Calculated properties

Formula & Symmetry & System & Functional & Lattice parameter a [Å] & c lattice constant [Å] & Mass density [g/cm^3] & Average nearest-neighbor distance [Å] & Average distance from the Sc site to its 4 nearest neighbors [Å] \\
\hline
TaScN2O & P4mm & P = 10 GPa & DFT-HSE06 & 3.819 & 4.305 & 7.139 & 1.952 & 2.124 \\